First-principles data

Q: What does ωB97M-V//ωB97X-D3(BJ) give for the gas-phase ion-pair formation e⁻ + Co(acac)3 → Co(acac)2⁺ + acac⁻ + e⁻ (acac: acetylacetonato) (remark: not checked against measurements)?
A: The thermochemical threshold E_th(0 K) is 6.85 eV.

Task: estimate the rev-vdW-DF2 result for freestanding monolayer 2H-WSe2 with CN at the Se site (remark: a lower bound, as the guest's own compounds aren't counted; not checked against measurements).
Answer: neutral-defect formation energy (tungsten-rich, C from graphite, N from gaseous N2) 2.34 eV and neutral-defect formation energy (selenium-rich, C from graphite, N from gaseous N2) 3.08 eV

Task: estimate the RPBE//r2SCAN+rVV10 result for the reaction NH2* + H* → NH3(g) (recombinative desorption) at two neighbouring top atoms (Ga-NH2 and Ga-H) on otherwise H-covered Al0.25Ga0.75N(0001) (H on three top atoms in four, 1.04 nm² cell) (remark: not checked against measurements; one random arrangement of the alloy; the surface rearranged as it relaxed).
Answer: reaction energy to the separated products 2.08 eV, E_rxn, adsorbed final state, no desorption 0.83 eV and product desorption energy 1.26 eV

Task: estimate the GGA-PBEsol result for Zn-doped wurtzite GaN with 18.8% cation substitution and compensating N vacancies on 6.25% of N sites (zero external stress, random alloy modelled by one Ga39Zn9N45 SQS) (remark: not checked against measurements; the gap is narrow, which makes responses unsure).
Answer: v_L along c at constant D 7.24 km/s

Task: estimate the PBEsol on r2SCAN+rVV10 geometries result for perovskite SrTiO3 ((110) film at +3% biaxial strain, space group Cc, pseudocubic axes a ≤ b) (remark: this method missed its lab check).
Answer: optical relative permittivity parallel to a 5.88, ion-clamped dielectric constant along b 5.88 and high-frequency dielectric constant along c 5.54

Task: estimate the HSE06+rVV10 on r2SCAN+rVV10 geometries result for one Rh atom on a free-standing trigonal-prismatic (1H) WS2 monolayer with two adjacent S top-bottom pairs missing (remark: not checked against measurements).
Answer: ΔE‡ for passage through the sheet, relative to the landing site 2.26 eV

Task: estimate the r2SCAN+rVV10 result for Mg-Ti co-doped wurtzite Al0.67Sc0.33N with 4.17% Mg and 4.17% Ti on the cation sites (zero pressure, one Al28Sc16Ti2Mg2N48 SQS, single-domain state) (remark: not checked against measurements).
Answer: e33 2.72 C/m², e31 -0.72 C/m², e15 -0.22 C/m² and piezoelectric stress constant e31,f of a clamped thin film -2.67 C/m²

Task: estimate the r2SCAN+rVV10 result for a single Mo adatom on monolayer MoTe2 (remark: functionals disagree on its spin).
Answer: adatom–Te bond length (shortest) at the lowest-barrier diffusion transition state 2.92 Å, transition-state height above the clean surface's topmost atom, for the lowest-barrier hop 2.30 Å, q_Bader at the saddle point of the easiest hop 0.29 e and abs(μ_spin) on the adatom (Hirshfeld, easiest-hop saddle) 5.00 μ_B